First-principles data

Ga2CS (R3m) (+2% uniaxial strain along [0001], other dimensions held) was studied in MS2, where its directional harmonic mean hole mass ⟨1/m_h*⟩⁻¹ equals 0.283 m_e, its energy difference ΔE with respect to the unstrained lattice equals 2.213 meV/atom and its uniaxial stress (+ tensile, − compressive) equals 2.323 GPa.
Within GGA-PBEsol, CaPbHfTiO6 (Pm, no. 6) (under 3 GPa pressure) (remark: doubtful: the cells may differ in a second way, such as a distortion that only some of them made, so their differences needn't come from the stated change) is found to have a directional harmonic mean hole mass ⟨1/m_h*⟩⁻¹ of 0.965 m_e.
YTaO4 (Cmmm, no. 65) was studied in GGA-PBEsol, where its directional harmonic mean hole mass ⟨1/m_h*⟩⁻¹ equals 2.309 m_e.
Within rev-vdW-DF2, scacchite (MnCl2) (R-3m) (remark: not the ground state; doubtful) is found to have a directional harmonic mean hole mass ⟨1/m_h*⟩⁻¹ of 1.466 m_e.
SnGeTe2 (C2/m, no. 12) (ε_biax = +1.5% in the (100) plane, all other strains zero) was studied in GGA-PBE (remark: doubtful: the gap is so narrow that the bands may be inverted), where its directional harmonic mean hole mass ⟨1/m_h*⟩⁻¹ equals 0.095 m_e.
GeSi3O8 (C2/m) was studied in DFT-LDA, where its directional harmonic mean hole mass ⟨1/m_h*⟩⁻¹ equals 1.221 m_e.
Mg2CdGe3O6 (Cm) was studied in r2SCAN meta-GGA (remark: doubtful), where its directional harmonic mean hole mass ⟨1/m_h*⟩⁻¹ equals 1.690 m_e.
GaAl2As3 (Imm2, no. 44) was studied in rev-vdW-DF2, where its directional harmonic mean hole mass ⟨1/m_h*⟩⁻¹ equals 0.183 m_e.
wurtzite GaN (P63mc) (+1.5% biaxial strain in the (0001) plane) was studied in PBE+D3(BJ), where its directional harmonic mean hole mass ⟨1/m_h*⟩⁻¹ equals 0.350 m_e, its energy difference ΔE with respect to the unstrained lattice equals 6.308 meV/atom and its average in-plane stress (σ_xx + σ_yy)/2 (tensile > 0) equals 5.444 GPa. In experiments on unstrained GaN (hexagonal, P63mc), the hole mass is 0.8 m_e (300 K).
Within GGA-PBEsol, GaAlP2 (R3m, no. 160) (strained +3.6% in shear between [0001] and [1-100]) is found to have a directional harmonic mean hole mass ⟨1/m_h*⟩⁻¹ of 0.275 m_e, an energy difference ΔE with respect to the unstrained lattice of 3.203 meV/atom and a stress in shear of 1.373 GPa.
WMoSTe3 (P3m1) (-2% uniaxial strain along [11-20]) was studied in rev-vdW-DF2 (remark: doubtful), where its directional harmonic mean hole mass ⟨1/m_h*⟩⁻¹ equals 1.288 m_e.
Within GGA-PBE, HfTiZr2O8 (I-42m, no. 121) (ε_[001] = -0.75%, uniaxial) is found to have a directional harmonic mean hole mass ⟨1/m_h*⟩⁻¹ of 1.677 m_e, an energy difference ΔE with respect to the unstrained lattice of 0.574 meV/atom and a uniaxial stress (+ tensile, − compressive) of -1.920 GPa.
Within PBE+D3(BJ)+SOC, NaAgCl2 (R-3m) (remark: doubtful) is found to have a directional harmonic mean hole mass ⟨1/m_h*⟩⁻¹ of 1.769 m_e.
Within r2SCAN meta-GGA, Sn7GeO8 (Cm, no. 8) is found to have a directional harmonic mean hole mass ⟨1/m_h*⟩⁻¹ of 0.978 m_e.
Within BLYP+D3(BJ), theta-Al2O3 (C2/m, no. 12) (uniaxial ε_[010] = +1.6%, ε_⊥ = 0) is found to have a directional harmonic mean hole mass ⟨1/m_h*⟩⁻¹ of 3.944 m_e.
cubic BaSnO3 was studied in DFT-LDA (remark: doubtful), where its directional harmonic mean hole mass ⟨1/m_h*⟩⁻¹ equals 0.994 m_e.
ScBN2 (P3m1, no. 156) was studied in GGA-PBE, where its directional harmonic mean hole mass ⟨1/m_h*⟩⁻¹ equals 1.136 m_e.
ScPb2SbO6 (Imm2) was studied in GGA-PBE, where its directional harmonic mean hole mass ⟨1/m_h*⟩⁻¹ equals 0.734 m_e.
Within WC, Ge3Hf3N8 (Pm, no. 6) (remark: doubtful) is found to have a directional harmonic mean hole mass ⟨1/m_h*⟩⁻¹ of 1.460 m_e.
K2MgHfO4 (C2/m, no. 12) (ε_[001] = -2%, uniaxial) was studied in GGA-PBEsol (remark: doubtful), where its directional harmonic mean hole mass ⟨1/m_h*⟩⁻¹ equals 1.843 m_e.
Within GLLB-SC, MgGeO3 (C2/m, no. 12) (remark: doubtful) is found to have a directional harmonic mean hole mass ⟨1/m_h*⟩⁻¹ of 1.741 m_e.
Within PBE+D3(BJ), LiAsO2 (P3m1, no. 156) is found to have a directional harmonic mean hole mass ⟨1/m_h*⟩⁻¹ of 0.456 m_e.
Within DFT-LDA, InPS4 (I-4, no. 82) (ε_[100] = +1%, uniaxial) (remark: doubtful) is found to have a directional harmonic mean hole mass ⟨1/m_h*⟩⁻¹ of 0.917 m_e.
Within GGA-PBEsol, Sn4S5Se3 (Cm, no. 8) ((100) biaxial strain, ε = -1.5%) (remark: doubtful: the gap is so narrow that the bands may be inverted) is found to have a directional harmonic mean hole mass ⟨1/m_h*⟩⁻¹ of 0.462 m_e.